First-principles data

We ran harmonic transition-state theory on r2SCAN+rVV10//rev-vdW-DF2 on *CHCHCHCHCHC → *CHCCHCHCHC + *H on the Al/Ru-terminated RuAl(110) facet (remark: the same calculation in rev-vdW-DF2 missed its lab check on barriers; the slab's lower magnetic state isn't used) and found that its log10 of the forward rate constant in s⁻¹ (200 °C) is 8.3, its log10 of the forward rate constant in s⁻¹ (300 °C) is 9.2, its log10 of the forward rate constant in s⁻¹ (400 °C) is 9.9 and its log10 of the backward rate constant in s⁻¹ (300 °C, per site at unit coverages) is 2.2.

When the Sr(La)–Al(La) pair in hexagonal lanthanum oxide in P-3m1, trigonal (in the q = -1 charge state) is calculated with DFT-r2SCAN, the Bader charge of O (one atom 1.3 Å from the defect's centre) is -1.50 e, the Bader charge of O (one atom 1.7 Å from the defect's centre) is -1.54 e, the Bader charge of O (mean over 2 atoms 2.9 Å from the defect's centre) is -1.53 e, the Bader charge of O (mean over 2 atoms 3.0 Å from the defect's centre) is -1.38 e, the Bader charge of La (mean over 2 atoms 3.2 Å from the defect's centre) is 2.08 e and the Bader charge of O (mean over 2 atoms 3.4 Å from the defect's centre) is -1.44 e.